DFT results

[LAK on r2SCAN geometries] a-InGaZnO4 obtained at a quenching rate of 270 K ps⁻¹, Ga atom (bonded to 5 O at 1.89 to 1.99 Å), defect-free, melt-quenched sample 6 (remark: such values missed their lab check; a learned potential made the glass; the sign means little, as η is near 1): quadrupole coupling C_Q of ⁷¹Ga = 11.3 MHz